Simulation summary

* AlN, complex of Ge replacing Al and Hf replacing Al, charge +1, spin 1/2, about C1 symmetry, nucleus: Al with 4 N at 1.87 to 1.90 Å, 3.15 Å from the atom with the most spin: PBEsol on HSE06 geometries (remark: this charge is never the stable one; the isotropic part lacks core polarization) isotropic ²⁷Al HFCC 22.4 MHz, axial part b of the aluminum-27 hyperfine interaction (A∥ = A_iso + 2b) 1.41 MHz
* SiC(a) → C(a) + Si(a) over the Al/Co-terminated CoAl(110) facet: rev-vdW-DF2 (remark: not checked against measurements) energy of reaction with all species adsorbed separately -0.78 eV
* Pt(PF3) adsorbed on Si-terminated PtSi(011) (axes b < a < c) precovered with 10.1 Si per nm², 1.58 nm² cell: rev-vdW-DF2 (remark: this method missed its lab check on clean surfaces) reaction energy to form it from solid platinum and gaseous HF, PH3 and H2 -3.55 eV, ΔE_ads relative to the clean surface (positive = weaker adsorption) -0.78 eV
* an O vacancy near the interface of Si2N2O on Si(001), 0.3 Å into the amorphous Si2N2O from interface 1, at a site bonded to 2 Si, Fermi level at the VBM of Si, against O2 molecules: HISS (remark: one site in one model; the carrier is trapped on other atoms nearby; not checked against measurements) formation energy (q = +1) 5.38 eV
* TiN(001)/m-ZrO2(010)/TiN(001) (+5.5 O/nm²), Ti atom (bonded to 3 O at 1.91 to 2.14 Å and 4 N at 2.07 to 2.58 Å; bonded to the added O; 0.4 Å outside the electrode's outer plane) at O on N's site (in the electrode's outer plane) in a stack: r²SCAN ΔSCF (remark: atoms' shifts narrowly missed their lab check; one small model of the interface) Ti 2p3/2 BE (vs. E_F, calibrated to one measured line) 456.51 eV, Ti 2p XPS chemical shift from the mean line of the electrode interior in the defect-free stack 1.46 eV
* α-Al2O3 (R-3c), complex of La replacing Al and La replacing Al, charge +1, spin 1/2, about C1 symmetry, nucleus: Al with 6 O at 1.85 to 1.99 Å, 1.87 Å from the atom with the most spin: HSE06 hybrid DFT (remark: the isotropic part lacks core polarization) isotropic ²⁷Al HFCC -11.1 MHz, axial part b of the aluminum-27 hyperfine interaction (A∥ = A_iso + 2b) 0.70 MHz
* Ga–P oxidation by H2O2(aq) in GaP modeled as the Ga(OH)2(H2O)-PH2 cluster, etchant 1 mol dm⁻³, 1 additional explicit solvent water, stepwise oxidation: DLPNO-CCSD(T)/CBS//B3LYP-D4 plus ωB97M-V/SMD solvation (remark: this method missed its lab check; the change with temperature is unreliable; B3LYP-D4 and ωB97M-V disagree, so the saddle may be misplaced; the metal has fewer neighbors than in many solids, so may react far more easily than its film; the metal may hold too few waters; ωB97M-V's barriers on metals are below measured ones) log10 of the pseudo-first-order Eyring rate constant per bond in s⁻¹ at 80 °C and 1 mol/L etchant -1.3
* O vacancy near the interface of monoclinic HfO2 with its (001) face on amorphous SiO2, 5.9 Å into the monoclinic HfO2 from interface 2, total charge +1, reaction: H in the O vacancy → the vacancy + H on a nearby anion: r²SCAN + harmonic transition-state theory (remark: one path at one site in one model; only H's modes are counted, with one too many at the saddle; no tunnelling; not checked against measurements) k_H/k_D for the forward reaction at 125 °C 0.4, k_H/k_D for the forward reaction at 400 °C 0.6
* Ta substituting for Al at the Σ5 (310)[001] symmetric tilt grain boundary in IrAl with the CsCl structure, solute at the most compressed Al site of the GB, 1 atom per 0.85 nm²: r2SCAN meta-GGA (remark: not checked against measurements) bulk-to-segregation-site energy difference for the solute, substitutional in bulk IrAl as reference (negative = exothermic segregation) -1.09 eV
* amorphous GeSe2, reaction Ge-Se + HCl → Ge-Cl + H-Se of one molecule with one Ge-Se bond, at one 2.38 Å bond picked as typical, with the attacked Ge bonded to 4 Se, and the leaving Se to 2 Ge at an angle of 80° to the bond: PBE0-D3(BJ) on r²SCAN+rVV10 geometries (remark: a learned potential made the glass) theoretical band gap at Γ of the host cell before the molecule is added 2.39 eV, theoretical Γ-point electronic gap of the cell in the initial state (molecule in place, not yet reacted) 2.39 eV, theoretical cell bandgap at the Γ point after the reaction 2.39 eV
* reaction Zr(CH3)2Cp2(g) + 2 SiH4(g) → ZrSi2(s) + CpH(g) + 7/2 C2H4(g) + 2 H2(g): RPBE//rev-vdW-DF2 (remark: this method missed its lab check, putting depositions too far uphill) reaction energy (electronic) 0.49 eV, Gibbs reaction energy at 200 °C, all gases at 1 bar each -1.73 eV, Gibbs reaction energy at 300 °C, all gases at 1 bar each -2.21 eV, Gibbs reaction energy at 400 °C, all gases at 1 bar each -2.69 eV
* hydroxylated monoclinic HfO2(-111), with 2.3 terminal OH and 2.3 bridging OH per nm², band of the Hf-O stretch of OH bonded to two Hf (mixed with the bend of OH bonded to two Hf; the higher in wavenumber of 2 such; one mode per cell) at the reacting site before the step O-H* + O-Hf(OH)3* → (O)2Hf(OH)2* + H2O (earlier: HfCl4 binds at O-H and loses Cl as HCl, then H2O replaces the grafted group's Cl with OH, releasing HCl (three times)), 1.3 nm² cell: r²SCAN+rVV10 d_avg of the bonds involved in the stretching mode 2.080 angstrom, interatomic force constant along the bond axis, from the Cartesian Hessian 9.8 eV/Å²
* (Y, Al) co-substituted perovskite BaTiO3 (1 Y on Ba sites and 1 Al on Ti sites per 8 formula units), single SQS supercell, relaxed to zero stress, Cm symmetry, pseudocubic lattice with a ≤ b ≤ c, monodomain at 0 K, strain clamped: GGA-PBEsol (remark: the same calculation in r2SCAN+rVV10 missed its lab check; the cell is polar, so this may be a frozen ferroelectric's response) mean static dielectric constant ε_0 113, a-axis static dielectric constant 148, static relative permittivity along the b axis 148, static permittivity parallel to the c axis 43.6
* Si3H8(ads) → SiH3SiHSiH3(ads) + H(ads) on Si-terminated TaSi2(10-12), CH3-precovered at 7.9 nm⁻², lateral cell area: 1.53 nm²: harmonic transition-state theory on r²SCAN+rVV10//rev-vdW-DF2 (remark: the same calculation in rev-vdW-DF2 missed its lab check on clean surfaces' barriers; the surface itself rearranges; the layer rearranges into a lower form than its reference; an adsorbed state may be short-lived; it may split as it lands; the layer has a lower arrangement that the search missed; the saddle has no imaginary mode on a rigid slab; counts from the reactant's rearranged layer; the top may be too high, as its layer is in a higher form than the reactant's; the saddle is mainly another motion than the bond's breaking; further bonds break past the saddle) log10(k_f/s⁻¹) at 200 °C -7.6, log10(k_f/s⁻¹) at 300 °C -4.7, log10(k_f/s⁻¹) at 400 °C -2.7
* tetragonal Al3Ti (I4/mmm), complex of H at an interstitial site and a Ti vacancy, D0_22 structure: r²SCAN + defect scattering theory (remark: not checked against measurements) orientationally averaged specific residual resistivity (dilute limit) 39.1 μΩ cm per at.%, residual resistivity increase per at.% of defects along [100], dilute limit 34.9 μΩ cm per at.%, specific residual resistivity along the c axis (dilute limit) 47.5 μΩ cm per at.%
* amorphous In-Zn oxide (In:Zn = 1:3), Zn atom (bonded to 5 O; 3.18 Å from the defect) at an O vacancy holding one H (charge -1; as H on metal; the missing O was bonded to 1 In and 3 Zn; nearest metals Zn at 1.9 Å, Zn at 2.0 Å, Zn at 2.1 Å, In at 2.2 Å and Zn at 3.1 Å): HSE06 on r²SCAN geometries (remark: such values missed their lab check; a learned potential made the glass; it may ionize in a larger cell; metals trap two of the electrons, and in HSE06 such forms are almost never as stable as charge +1) C_Q (e²qQ/h) of ⁶⁷Zn 20.5 MHz
* carbon in-diffusion at the Ni-terminated δ-Ni2Si(100) surface, b < a < c setting, C coverage 1.9 nm⁻², lowest-energy site ≤ 2.15 Å deep → lowest-energy site 2.15–4.3 Å deep: BEEF-vdW + harmonic transition-state theory on rescaled rev-vdW-DF2 geometries and vibrations (remark: not checked against measurements; the saddle leads to a state with a displaced host atom) log₁₀ rate constant (s⁻¹) at 200 °C -2.3, log₁₀ rate constant (s⁻¹) at 300 °C 0.3, log₁₀ rate constant (s⁻¹) at 400 °C 2.2
* elementary step MoO2Cl2* → MoOCl2* + O* on B-covered Mo(321) with 16.2 preadsorbed B atoms per nm², lateral cell area: 1.11 nm²: harmonic transition-state theory on RPBE//rev-vdW-DF2 (remark: the search may have missed a lower arrangement of the layer; may be too fast, as any rise to the separated fragments isn't counted) common logarithm of the reaction probability per molecule striking the surface from the gas at 300 °C -1.6
* Si–O bond cleavage in Si(OH)2F-OSi(OH)3 (a cluster model of SiO2) by HF2⁻ in aqueous solution, 1 extra explicit H2O, 1 M etchant, associative mechanism: ωB97M-V/C-PCM//B3LYP-D4 (remark: this method missed its lab check; with so few waters the separated reactants lie too high, so the etchant seems too reactive) reactant-complex free energy at 25 °C, referenced to the free reactants -11.2 kJ/mol, free energy of the Si–F bond-forming transition state TS1 relative to the isolated reactants at 25 °C 13.0 kJ/mol, G(adduct intermediate) − G(separated reactants) at 25 °C -4.8 kJ/mol, ΔG(separated reactants → TS2) for Si–O bond cleavage with transfer of hydrogen at 25 °C 28.8 kJ/mol, relative Gibbs energy of the post-reaction complex (25 °C, separated reactants as zero) -20.5 kJ/mol
* a shorted capacitor of wurtzite Al0.67Sc0.33N (0001) between Mo(110) electrodes, 8 cation planes thick, ordered alloy with zigzag chains of the rarer cation, bcc Mo strained to fit the film, single domain, with Ga in place of all the outermost cations at its top interface, polarized away from the top interface, planes counted from the interface that the polarization points away from: r²SCAN+rVV10 (remark: not checked against measurements; an interface reacted) out-of-plane polar off-centering of cations relative to anions in cation plane 7 0.53 angstrom, out-of-plane polar off-centering of cations relative to anions in cation plane 8 0.56 angstrom
* layered hexagonal (held flat) Zn0.67Mg0.33O with Ca on 16.7% of the cation sites, stress-free, one quasi-random Zn24Mg16Ca8O48 cell: GGA-PBEsol (remark: not checked against measurements) cell length a 3.533 angstrom, lattice constant c 4.413 angstrom
* unimolecular gas-phase decomposition of the rearranged NbCl5(C2H4) monocation to NbCl4(C2H4) + Cl⁺: ωB97M-V//ωB97X-D3(BJ) (remark: not checked against measurements) reaction energy for dissociation at 0 K 6.42 eV
* rock salt ZnO with Na on 8.33% of the cation sites and compensating vacancies on 4.17% of the O sites, stress-free, one quasi-random Zn44Na4O46 cell: r2SCAN meta-GGA (remark: the same calculation in r2SCAN+rVV10 missed its lab check) total energy relative to the wurtzite structure 117.4 meV per formula unit
* amorphous Si44O66 (SiOₓ, x = 1.5), reaction Si-Si + HCl → Si-Cl + H-Si of one molecule with one Si-Si bond, scission of a representative 2.37 Å Si–Si bond, attacked end attached to 3 O and 1 Si, leaving end to 2 O and 2 Si at 99°, 109° and 117° relative to the scissile bond: r²SCAN on r²SCAN+rVV10 geometries (remark: not checked against measurements; the glass is a bond-switching model) E(pre-reaction complex) − E(empty glass) − E(free molecule) 1.12 eV